DFT results

Crystal, Space group, Method, Result
C12H15ClN4O7, P-1, r²SCAN+SOC, energy separation of the spin-split valence bands 0.00 meV; spin-splitting parameter α of the valence band 0.00 eV Å; conduction-band spin splitting 0.00 meV; spin-splitting parameter α of the conduction band 0.00 eV Å
Sr(H2S)(SH)2, Pmc21, r²SCAN+SOC, energy separation of the spin-split valence bands 49 meV; conduction-band spin splitting 0.00 meV
InAlN2, Pna21, r²SCAN+SOC, energy separation of the spin-split valence bands 3 meV; spin-splitting parameter α of the valence band 0.09 eV Å; conduction-band spin splitting 0.00 meV
Tl(NO3)3·3H2O, R-3, r²SCAN+SOC, energy separation of the spin-split valence bands 0.00 meV; spin-splitting parameter α of the valence band 0.00 eV Å; conduction-band spin splitting 0.00 meV; spin-splitting parameter α of the conduction band 0.00 eV Å